DFT results

Calculations on Cr2TiO8 [No. 12] with HSE06, on the structure from r2SCAN+rVV10 yield an ion-clamped dielectric constant from the HSE06 hybrid functional of 4.85.

Calculations on Pb2ZnO2Cl2 [No. 12] with HSE06, on the structure from r2SCAN+rVV10 yield an ion-clamped dielectric constant from the HSE06 hybrid functional of 4.53.